Simulation summary

hydrogen interstitial in melt-quenched amorphous InGaZnO4 (270 K/ps), realization no. 2 of the 168-atom cell by DD-PBE0 (remark: a learned potential made the glass; the activation energy is too high, to judge by measurements) → long-range migration barrier from the deepest site (charge +1) 1.42 eV
near-interface oxygen vacancy in a-ZrO2/a-Al2O3, 3-coordinated site (all Zr) in amorphous ZrO2, 4.1 Å away from interface 2 by DFT-HSE06 (remark: one site in one model; a metastable level; the glass itself may hold the carrier; not converged with the cell's size; a lower structure may be missing; this method missed its lab check) → transition level above valence band of amorphous ZrO2 (+2/+1) 4.33 eV, transition level below conduction band of amorphous ZrO2 (+2/+1) 0.73 eV, transition level above valence band of amorphous Al2O3 (+2/+1) 3.95 eV, transition level below conduction band of amorphous Al2O3 (+2/+1) 1.48 eV
the aqueous cleavage of the Si-N bond of Si(NH2)-NH at a corner of the cage Si4(NH)6, whose other corners bear H (a cluster model of silicon nitride) by H3PO4, 3 further explicit waters, etchant at 1 mol/L, an alternative to the lowest path found, associative path by LC-ωPBE-D3(BJ)/SMD//B3LYP-D4 (remark: this method missed its lab check; ωB97M-V's Si-N barriers are far below those from measured etch rates) → Gibbs energy barrier at 25 °C (largest rise from the reactants or any minimum reached first) 24.1 kJ/mol
B-O bond-breaking reaction in wet etching of borosilicate glass (modeled as a BF2-OSi(OH)3 cluster) by aqueous HF2⁻, 3 additional explicit water molecules, 1 M etchant, associative mechanism by ωB97M-V/C-PCM//B3LYP-D4 (remark: this method missed its lab check; rough, as its top isn't a saddle; a lower path may exist) → Gibbs energy barrier at 25 °C (largest rise from the reactants or any minimum reached first) 112.7 kJ/mol, log10 of the Eyring rate per bond in s⁻¹ (25 °C, 1 mol/L of etchant) -6.9
TiRu [Pm-3m], W diffusion via vacancies, substitutional on the Ru site, paired with V_Ru by optB86b-vdW on r2SCAN geometries (remark: not checked against measurements) → solute-vacancy binding energy (positive if they attract) -0.04 eV
gaseous GaCl2(OMe)⁻, doublet, anion of: dichloro(methoxo)gallium by ωB97X-D3(BJ) → Ga-Cl distance (center to ligand) 2.274 Å, Ga-O distance 1.848 Å, Cl-Ga-Cl angle 106 degrees, Cl-Ga-O angle 107 degrees
an O vacancy with added H near the interface of HfO2 on Si(001), 0.3 Å into the amorphous HfO2 from interface 1, the upper (001) face of Si against HfO2 by DFT-r2SCAN (remark: one site in one model; a metastable level in HSE06; the same calculation in HSE06 missed its lab check) → transition level above valence band of Si (0/-1) 0.39 eV
gas-phase reaction ZrCp(NMe2)3 → ZrCpH(NMe2)2 + MeN=CH2 by CCSD(T)//PBE0-D3(BJ) (remark: not checked against measurements) → activation enthalpy at 298 K (one step) 181.4 kJ/mol
Pt (platinum) [Fm-3m], free-standing [111] NW (diameter 1.25 nm), 55-atom repeat unit by DFT-PBEsol → share of the bulk's bonds lost in the ideal cut (bonds of up to 3.32 Å) 22 %, share of undercoordinated atoms in the ideal cut 65 %
clean α-Al2O3(0001) surface, Si atom (bonded to 3 C and Cl) of intact adsorbed SiMe3Cl, adsorbed at an areal density of 0.73/nm² by PBEsol ΔSCF on r2SCAN+rVV10 geometries (remark: its lab check passed, but had no case like this; at best metastable, as a reacted form is lower) → core-level Si 2p3/2 binding energy (from the vacuum level of the adsorbate-free surface, calibrated to one measured line) 106.97 eV
ScCl2Br⁺ → ScCl2⁺ + Br (gas phase) by ωB97M-V//ωB97X-D3(BJ) (remark: not checked against measurements) → dissociation energy at 0 K 1.06 eV
a-Si3N4 with an areal density of 4.3 per nm² for NH2 and 4.3 per nm² for NH, reaction [C2H3O2]* + Ru(dmbd)(CO)3 → [C2H3O2]Ru(dmbd)(CO)2* + CO (Ru(dmbd)(CO)3 = tricarbonyl(2,3-dimethylbutadiene)ruthenium) at a full inhibitor layer of acetic acid (bound by AcOH + NH2* → C2H3O2* + NH3; 4.3 per nm²), at a gas pressure of 10 Pa, in a 1.16 nm² simulation cell by transition-state theory on rev-vdW-DF2//r2SCAN+rVV10 (remark: not checked against measurements; a spectator ligand has slipped on or left its metal; from a constrained structure, not a true saddle; its edge-sharing tetrahedra may be unusually reactive; one patch of a glass that a learned potential made; the slab has a lower form; the true top may be higher; with estimated vibrations) → log10 of the net rate per site in s⁻¹, ignoring competing reactions (150 °C) -21.5, log10 of the net rate per site in s⁻¹, ignoring competing reactions (250 °C) -18.1, log10 of the net rate per site in s⁻¹, ignoring competing reactions (350 °C) -15.7